Computed values

formula & symmetry & case & theory & density of states within about 0.2 eV of the Fermi level [states/eV per atom] \\
\hline
Ta$_{4}$Mo (0 0 1) surface & I4/mmm & 8.2 Å thin film & DFT (r2SCAN) & 0.841 \\
LaRhAl$_{2}$ (1 1 0) surface & Cmcm & 11.8 Å thin film & hybrid DFT (HSE06) & 0.571 \\